{"compound": "Fe3Co", "space_group": "Pmma", "system": "(100) surface, 4.0 Å film", "method": "GGA-PBEsol", "magnetic moment [μB per atom]": 2.42}